First-principles data

Formula & Symmetry & Method & Remark & Alloy formation enthalpy from the P21/m parent compounds Ca$_{2}$AuN and Ca$_{2}$InN [meV atom⁻¹] \\
\hline
orthorhombic AuInCa₄N₂ & Amm2, #38 & rev-vdW-DF2 & doubtful: it includes the strain energy of another functional's geometry & 26.52 \\